At the GGA-PBE level, Sr3Zr2NbO9 [#164] (remark: doubtful: the cells may differ in a second way, such as a distortion that only some of them made, so their differences needn't come from the stated change) shows a shortest distance from Sr to its first shell of neighbours of 2.918 Å.

At the r²SCAN level, Sr2Pd2In [#15] shows a shortest distance from Sr to its first shell of neighbours of 3.216 Å and a longest distance from Sr to its first shell of neighbours of 3.885 Å.